Computed values

Q: What does LDA on PBEsol geometries give for a-Mo36Si54O10 (melt-and-quench method) (remark: its elements have begun to separate, so it may depend on the cell's size; a learned potential made the glass)?
A: The density of states at the Fermi level is 0.44 states/(eV atom).

Task: estimate the PBEsol + non-self-consistent spin-orbit coupling on rescaled r2SCAN geometries result for a free-standing 0.77 nm thick (010) film of RhSi in Pnma (5 atomic layers) (remark: functionals differ widely on its moments).
Answer: density of states at the Fermi level 0.667 states/(eV atom)

Q: What does PBEsol on rescaled r2SCAN geometries give for a suspended (0001)-oriented film, 1.47 nm in thickness, of Ta2N in P-3m1 (9 atomic layers, Ta termination top and bottom, bulk-truncated d_12(Ta–N) = 1.26 Å)?
A: The density of states at the Fermi level is 0.403 states/(eV atom).

Task: estimate the PBEsol result for randomly placed I atoms on Rh sites in Rh in Fm-3m (2.9 per 100 lattice sites).
Answer: density of states at the Fermi level 1.3 states/(eV atom)

Task: estimate the r2SCAN on PBEsol geometries result for randomly placed interstitial C atoms in Ni2Si in Pnma (6.2 per 100 lattice sites).
Answer: density of states at the Fermi level 0.42 states/(eV atom)

Task: estimate the PBEsol on rescaled r2SCAN geometries result for a free-standing 0.71 nm thick (0001) film of WC in P-6m2 (5 atomic layers, both faces W-terminated, with 6.8 H atoms/nm² adsorbed in an ordered layer on the top face).
Answer: density of states at the Fermi level (per atom of the conductor) 0.449 states/(eV atom)

Task: estimate the PBEsol + non-self-consistent spin-orbit coupling on rescaled r2SCAN geometries result for a free-standing 1.14 nm thick (110) film of WSi2 in I4/mmm (5 atomic layers, with 5.6 O atoms/nm² adsorbed in an ordered layer on the top face).
Answer: density of states at the Fermi level (per atom of the conductor) 0.488 states/(eV atom)

Q: What does PBEsol on rescaled r2SCAN geometries give for a suspended (010)-oriented film, 0.17 nm in thickness, of PdSi in Pnma (1-atom-thick layer) (remark: as cut, the layer is separate chains rather than a bonded sheet; partly reconstructed from the ideal cut)?
A: The density of states at the Fermi level is 0.910 states/(eV atom).